Relaxed structures from a DFT study of the etch step NF3(g) → 2 F (each on 2 Ni) + NF (on 4 Ni) (NF3 breaking its N-F bond) on bare Ni(100)

They can include metastable forms and reference structures, such as a clean host or a free molecule. Learned potentials proposed many of the starting structures, and made any amorphous part.

A slab (F3NNi64, net moment 48.6 μB), relaxed in r2SCAN+rVV10 with the first 32 atoms held:
68
Lattice="9.8011 0 0 0 9.8011 0 0 0 22.5" pbc="T T F"
Ni 1.225 1.225 6
Ni 3.675 1.225 6
Ni 6.126 1.225 6
Ni 8.576 1.225 6
Ni 1.225 3.675 6
Ni 3.675 3.675 6
Ni 6.126 3.675 6
Ni 8.576 3.675 6
Ni 1.225 6.126 6
Ni 3.675 6.126 6
Ni 6.126 6.126 6
Ni 8.576 6.126 6
Ni 1.225 8.576 6
Ni 3.675 8.576 6
Ni 6.126 8.576 6
Ni 8.576 8.576 6
Ni 0 0 7.733
Ni 2.45 0 7.733
Ni 4.901 0 7.733
Ni 7.351 0 7.733
Ni 0 2.45 7.733
Ni 2.45 2.45 7.733
Ni 4.901 2.45 7.733
Ni 7.351 2.45 7.733
Ni 0 4.901 7.733
Ni 2.45 4.901 7.733
Ni 4.901 4.901 7.733
Ni 7.351 4.901 7.733
Ni 0 7.351 7.733
Ni 2.45 7.351 7.733
Ni 4.901 7.351 7.733
Ni 7.351 7.351 7.733
Ni 1.229 1.222 9.489
Ni 3.671 1.221 9.489
Ni 6.121 1.228 9.49
Ni 8.58 1.228 9.49
Ni 1.222 3.671 9.489
Ni 3.68 3.672 9.49
Ni 6.14 3.69 9.522
Ni 8.561 3.691 9.521
Ni 1.222 6.131 9.489
Ni 3.68 6.129 9.491
Ni 6.14 6.111 9.523
Ni 8.561 6.112 9.522
Ni 1.229 8.58 9.488
Ni 3.671 8.58 9.488
Ni 6.123 8.571 9.491
Ni 8.579 8.572 9.491
Ni 2.45 0 11.166
Ni 4.901 -0.001 11.164
Ni 7.351 0.003 11.163
Ni 9.8 0 11.164
Ni 0.006 2.445 11.156
Ni 4.894 2.443 11.155
Ni 7.349 2.419 11.159
Ni 2.45 2.452 11.164
Ni 0.031 4.902 11.16
Ni 2.446 4.9 11.162
Ni 4.863 4.902 11.165
Ni 2.45 7.35 11.163
Ni 0.007 7.357 11.155
Ni 4.893 7.358 11.156
Ni 7.348 7.388 11.165
Ni 7.362 4.891 11.378
N 7.315 4.927 13.231
F 8.157 4.054 13.938
F 6.076 4.641 13.855
F 7.63 6.15 13.87
